Simulation summary

Q: What does LAK on r2SCAN geometries give for the 24 In atoms in a-InGaZnO₄ (cooling rate 270 K/ps) (pristine, quenched model 5) (remark: such values missed their lab check, which had only other elements; a learned potential made the glass)?
A: The mean absolute ¹¹⁵In quadrupolar coupling constant C_Q over all sites is 212 MHz, the average absolute ¹¹⁵In NQCC (C_Q) across the 14 sites bonded to 5 O atoms is 231 MHz and the average absolute ¹¹⁵In NQCC (C_Q) across the 9 sites bonded to 6 O atoms is 174 MHz.